rev-vdW-DF2//r2SCAN+rVV10 run on Si(001)-(2×1)-Br surface, neutral Ga atom on Si's site, 2.36 nm² supercell (remark: r2SCAN+rVV10 missed its lab check) finished: energy change on moving the atom from the ninth layer to the top layer = -0.24 eV, ΔE(9→2), negative when favorable = -0.04 eV, segregation energy from layer 9 to layer 3 (between dimer rows), negative if favorable = -0.16 eV, energy of the atom in the third layer under a dimer row relative to the ninth layer = 0.09 eV, fourth-layer segregation energy between the dimer rows, referenced to the ninth layer, negative if favourable = -0.11 eV, ΔE_seg (L9 → L4, sub-dimer-row site), <0 favourable = 0.08 eV
ωB97M-V//r2SCAN+rVV10 run on H-covered Si(001)-2×1, strained by −1.5% in its plane, neutral Pb atom on Si's site, 2.29 nm² cell (remark: r2SCAN+rVV10 missed its lab check) finished: energy change on moving the atom from the ninth layer to the top layer = -0.12 eV, ΔE(9→2), negative when favorable = -0.23 eV, segregation energy from layer 9 to layer 3 (between dimer rows), negative if favorable = -0.29 eV, energy of the atom in the third layer under a dimer row relative to the ninth layer = 0.07 eV, fourth-layer segregation energy between the dimer rows, referenced to the ninth layer, negative if favourable = -0.25 eV, ΔE_seg (L9 → L4, sub-dimer-row site), <0 favourable = 0.18 eV